DFT results

1. Zn(NH2)2 (I-43m): DFT (r2SCAN) magnetization M 0.00 μ_B/atom